[HSE06] CrTbO3 [Pnma, orthorhombic]: heat of formation = -3.08 eV per atom